rev-vdW-DF2 gives the reaction RuCl4* → RuCl3* + Cl* on Ru(0001) precovered with 11.8 H per nm² (1.02 nm² cell) a Ru–Cl distance in the transition state, breaking bond of 3.06 Å, a magnitude of the TS imaginary frequency with the slab atoms held fixed of 80 1/cm, a Bader charge on the adsorbate in the transition state (net) of -0.97 e and a zero-point energy correction to the forward activation energy of -0.02 eV.
rev-vdW-DF2 gives the bond-breaking step that turns adsorbed RuCl(CO)$_2$ into adsorbed Ru(CO)$_2$ plus chlorine adatom on Al/Ru-terminated RuAl(110) a Ru–Cl distance in the transition state, breaking bond of 3.33 Å, a magnitude of the TS imaginary frequency with the slab atoms held fixed of 52 1/cm, a Bader charge on the adsorbate in the transition state (net) of -2.25 e and a zero-point energy correction to the forward activation energy of 0.00 eV.